DFT results

1. ZnAgAuPt in No. 99: HSE06 (remark: without LO-TO splitting) highest-frequency Γ mode without LO–TO splitting 198 cm-1
2. ottemannite (ditin trisulfide), +1% uniaxial deformation along [010]: r2SCAN (remark: without LO-TO splitting) highest-frequency Γ mode without LO–TO splitting 318 cm-1
3. AlAg3 in No. 65: r2SCAN (remark: without LO-TO splitting) highest-frequency Γ mode without LO–TO splitting 214 cm-1
4. CsLaIn2I6 in R3, +0.8% biaxial strain in the (0001) plane: PBEsol (remark: without LO-TO splitting) highest-frequency Γ mode without LO–TO splitting 129 cm-1
5. YCsSe2 in No. 160: PBEsol (remark: without LO-TO splitting) highest-frequency Γ mode without LO–TO splitting 205 cm-1
6. Mn5Ru in Cmmm: r2SCAN (remark: doubtful: it relaxed to a cell whose proportions differ from the given one's by over 8%; without LO-TO splitting) highest-frequency Γ mode without LO–TO splitting 269 cm-1
7. tetragonal WO3 in P4/ncc, +1.5% uniaxial strain along [110]: r2SCAN (remark: without LO-TO splitting) highest-frequency Γ mode without LO–TO splitting 1076 cm-1
8. In4SnSe7 in No. 164: r2SCAN+rVV10 (remark: without LO-TO splitting) highest-frequency Γ mode without LO–TO splitting 203 cm-1
9. SnNi8Ge in No. 12: r2SCAN (remark: without LO-TO splitting) highest-frequency Γ mode without LO–TO splitting 318 cm-1
10. LaSb2O4Br in P4/mmm: r2SCAN (remark: without LO-TO splitting) highest-frequency Γ mode without LO–TO splitting 523 cm-1
11. Al4SiGe3P4 in No. 8, +2% isotropic strain within the (001) plane: r2SCAN (remark: without LO-TO splitting) highest-frequency Γ mode without LO–TO splitting 426 cm-1
12. SnPb3S2Se2 in No. 166: PBEsol (remark: without LO-TO splitting) highest-frequency Γ mode without LO–TO splitting 220 cm-1